Calculated properties

TiNb2Mn3 [P4/mmm, No. 123], uniaxial strain ∥ [001]: +2.4% by r²SCAN -> mean transverse strain -0.477 %
MgCd4S4Te [R3m, No. 160], uniaxial strain ∥ [0001]: +2.4% by HSE06 -> mean transverse strain -0.683 %
Pd6Se [R-3m, No. 166], uniaxial strain ∥ [1-100]: -1% by r²SCAN -> mean transverse strain 0.513 %
CdGa4Sb4S [R3m, No. 160], uniaxial strain ∥ [11-20]: +0.8% by HSE06 -> mean transverse strain -0.185 %
IrIn6O12 [R-3], +0.5% uniaxial strain along [0001] by r²SCAN -> mean transverse strain -0.163 %
InGa3Sb2As2 [P3m1], +1.2% uniaxial strain along [1-100] by r²SCAN -> mean transverse strain -0.286 %
Ca5Ir3S12 [P-62m], +1.6% uniaxial strain along [1-100] by r²SCAN -> mean transverse strain -0.554 %
Cs2TlCl5 [I4mm, No. 107], uniaxial strain ∥ [110]: +0.75% by HSE06 -> mean transverse strain -0.270 %
Y6Ru4ZnCd [P4/mmm, No. 123], uniaxial strain ∥ [001]: -1.5% by r²SCAN -> mean transverse strain 0.410 %
MoB [I41/amd, No. 141], uniaxial strain ∥ [001]: +2% by r²SCAN -> mean transverse strain -0.472 %
TiCo2As2 [P-3m1, No. 164], uniaxial strain ∥ [1-100]: +0.5% by r²SCAN -> mean transverse strain -0.180 %
Hf3B2N [P-3m1, No. 164], uniaxial strain ∥ [0001]: -2.4% by r²SCAN -> mean transverse strain 0.628 %